When germanium incorporated on the silicon sublattice (GeSi) (site 2 of 3) in monoclinic O₇Si₃Zn (space group No. 9) (1 of 12 replaced) is calculated with HSE12s, the calculated maximum gap around the Fermi energy is 6.373 eV and the calculated E_LUMO − E_HOMO is 6.373 eV.
When a sheet of Sb6S4Te5 (space group C2/m) (2 layers) is calculated with HSE06+D3, the ionization energy is 5.50 eV.
When a neutral antimony vacancy (VSb) (site 3 of 3) in a sheet of BiSb₃SeTe₅ (supercell of 20 atoms) is calculated with DFT (LDA) (remark: doubtful), the vacuum work function is 4.56 eV.
We ran r²SCAN+rVV10 on the (100) face of tetragonal CoNi₂Zn (space group No. 139) (7.1 Å thin film) and found that its vacuum work function is 4.74 eV.
We ran DFT-PBEsol on cubic GaRh₃ (space group No. 221) and found that its electronic DOS in a window of about ±0.2 eV centered on the Fermi energy is 1.133 states/eV per atom and its average v_F is 2.975 10⁵ m/s.
We ran MACE-MPA-0 (machine-learned potential) on rhombohedral MoTa₃W₃ (space group No. 160) and found that its mean atomic volume is 16.8 Å³/atom.
When a neutral aluminum vacancy (VAl) (4-fold site) in tetragonal Al₃SiSr (space group No. 107) (supercell of 45 atoms) is calculated with DFT (r2SCAN), the average outward displacement of the defect's nearest neighbors is -0.032 angstrom and the maximum atomic displacement in the host lattice is 0.189 angstrom.
When magnesium incorporated on the titanium sublattice (MgTi) in tetragonal Al₄CoNi₂Ti (space group No. 123) (1 of 4 replaced) is calculated with DFT-PBEsol, the substitutional energy is 1.14 eV.
We ran hybrid DFT (HSE06) on Br substituting for O (site 3 of 3) in Ba2WO3F4 (space group Cc) (1 in 12) and found that its lattice parameter a is 12.20 angstrom, its b lattice parameter is 9.281 angstrom, its c lattice constant is 7.511 angstrom, its average distance from the impurity site to the 2 nearest atoms is 2.576 angstrom and its relative change in mean atomic volume is 6.745 %.
When the (001) surface of IrPTe (space group P213) (15.1 Å film) is calculated with SG4, the conduction band minimum below the vacuum level is 4.51 eV.
When rhombohedral Pd₃Se₂ (space group No. 146) is calculated with hybrid DFT (HSE06), the electronic DOS in a window of about ±0.4 eV centered on the Fermi energy is 0.292 states/eV per atom.
When the (110) face of tetragonal Ag₄Se₅Te (space group No. 87) (6.2 Å thin film) is calculated with r²SCAN+SOC (remark: doubtful: it includes the strain energy of another functional's geometry), the surface energy σ is 0.45 J m-2.